Calculated properties

formula & space group & system & theory & remark & result \\
\hline
cubic Os-Al compound OsAl & #221 & hydrogen trapped by the osmium vacancy, hydrogen with 1 Os and 4 Al in its coordination shell & r2SCAN meta-GGA & rough, from a coarse k-mesh & defect relaxation volume -0.7 Å^3 \\
baddeleyite-type HfO2 & - & Rh in an interstitial position (Rh_i), total spin moment of 1 μB in the 0 charge state and 0 μB in the -1 charge state & r2SCAN meta-GGA & one charge is never the lowest (negative U); one vibration describes it poorly; such values missed their lab check & Huang-Rhys parameter for charge state 0, from the relaxed geometry of charge state -1 59; accepting-mode phonon energy ħΩ for charge state 0, along the 0/-1 configuration coordinate 16 meV; Huang-Rhys parameter for charge state -1, from the relaxed geometry of charge state 0 77; accepting-mode phonon energy ħΩ for charge state -1, along the 0/-1 configuration coordinate 19 meV \\
cyclo[C(CHCH)CCCHCH](ads) + O(ads) → cyclo[C(CHC)CCCHCH](ads) + OH(ads) on Ru(10-15) & - & - & optB88-vdW//rev-vdW-DF2 & not checked against measurements & surface reaction energy ΔE, each adsorbate in its own cell 0.15 eV \\
low-density amorphous SiO2 network & - & one Ne atom, bottleneck geometry for a single cell: centre to nearest atom of the empty glass 3.08 Å, shortest guest–glass separation Ne···O 3.08 Å & r2SCAN+rVV10 & the glass is a bond-switching model; the barrier is only a lower bound for its path; a lower path may be missing; the top is approximate, as no saddle converged & jump distance 1.3 Å; max. net displacement of a matrix atom in the diffusion jump 0.0 Å; diffusion barrier of that individual hop from its less stable site, with coarser settings 0.00 eV; activation energy for that single hop out of the deeper well (coarser computational settings) 0.01 eV \\
(110) face of silicon capped with hydrogen atoms & - & reaction SiHCl(g) + H* → SiH2Cl* (insertion in a surface bond) at a surface Si atom, 1.25 nm² surface cell & RPBE//r2SCAN+rVV10 & not checked against measurements & adsorption energy prior to reaction, negative for binding -0.19 eV; energy change on going from the separated reactants to the product -1.70 eV \\
gaseous dimethyl sulfide (Me2S) & - & S atom (bonded to 2 C), molecule in isolation & r2SCAN on r2SCAN+rVV10 geometries & - & initial-state Bader charge of S (no core hole) 0.01 e; Bader charge of S with the core hole (hole charge included) 0.06 e \\
YRhB4 & Pbam & r2SCAN structure, axes c < a < b & PBEsol + Boltzmann transport with a constant mean free path & not checked against measurements & orbital MR (B ⊥ I, Bλ = 100 T nm, three-axis average) 1.4 %; orbital MR (B ⊥ I, Bλ = 1000 T nm, three-axis average) 56 %; orbital Δρ_∥/ρ_0 averaged over three axes at Bℓ = 100 T·nm 0.60 %; orbital Δρ_∥/ρ_0 averaged over three axes at Bℓ = 1000 T·nm 13 % \\
bare Mo(110) slab & - & hexanethiol adsorbed, 1.12 nm² supercell & RPBE//r2SCAN+rVV10 & not checked against measurements & molecular ΔE_ads (negative for binding) -0.66 eV \\
gas-phase dissociative electron attachment e⁻ + InMe(NH3) → In(NH3)⁻ (as loosely held pieces) + CH3 & - & - & CCSD(T)//ωB97X-D3(BJ) & not checked against measurements & 0 K thermochemical limit for the reaction 2.08 eV \\
the gas-phase dissociation AlH2(vinyl)⁺ → AlH(vinyl)⁺ + H & - & - & ωB97M-V//ωB97X-D3(BJ) & not checked against measurements & E_diss at 0 K 0.88 eV \\
gas-phase dissociation Hf(MeCp)2 → Hf(MeCp) + MeCp & - & - & PBE0-D3(BJ)//ωB97X-D3(BJ) & not checked against measurements; a ground state's spin is unsure & energy required to break the bond at T = 0 K 4.56 eV \\
isolated system of one neutral lithium atom and one neutral mercury atom & - & energetically lowest electronic state obtained & scalar-relativistic r2SCAN & - & HOMO energy at 1.5 Å -2.73 eV; HOMO energy at 1.6 Å -2.66 eV; HOMO energy at 1.8 Å -2.82 eV; HOMO energy at 2 Å -2.88 eV; HOMO energy at 2.2 Å -2.94 eV; HOMO energy at 2.4 Å -3.01 eV \\
isolated Ir atom on a suspended pristine 1H-TaS2 monolayer & - & - & r2SCAN+rVV10 on rev-vdW-DF2 geometries & this method missed its lab check; noisy, as this method makes the sheet falsely magnetic & E_ads at the most favorable site, referenced to the isolated atom, positive for binding 5.97 eV; relative energy of the permeation transition state (reference: isolated atom) -2.71 eV \\
low-density amorphous InGaZnO4 (5.24 g/cm³) & - & O atom (bonded to 2 In and 1 Zn at 1.95 to 2.07 Å), quenched structure 6, no defects & HSE06 on r2SCAN geometries & such values missed their lab check; a learned potential made the glass & ¹⁷O QCC (C_Q) 4.52 MHz \\
gaseous ReO(NH2) & - & name: amidooxorhenium & binary-encounter-Bethe (BEB) theory on Hartree-Fock orbitals with an ωB97M-V threshold & not checked against measurements; Hartree-Fock's electronic state may differ from DFT's & total ionisation cross section σ_ion for 10 eV electrons 0.244 Å²; total ionisation cross section σ_ion for 12 eV electrons 0.732 Å²; total ionisation cross section σ_ion for 15 eV electrons 1.69 Å²; total ionisation cross section σ_ion for 20 eV electrons 3.55 Å²; total ionisation cross section σ_ion for 30 eV electrons 6.18 Å²; total ionisation cross section σ_ion for 50 eV electrons 8.34 Å² \\
a-Al2O3 with OH coverage of 7.2 nm⁻² & - & surface O atom (bonded to 2 Al; 4.9 Å below the adsorbate-free surface's top heavy atom) beside reacted MoF6 (split into F5MoO (with O from the slab, with no bond to the surface) and F (on Al)), θ = 0.90 nm⁻² & r2SCAN on r2SCAN+rVV10 geometries & one small patch, and a learned potential made the glass; the surface is metastable, as it has a lower form; includes a rearrangement of the slab; other products may be lower & initial-state Bader charge of O (no core hole) -1.63 e; Bader charge of O with the core hole (hole charge included) -0.90 e \\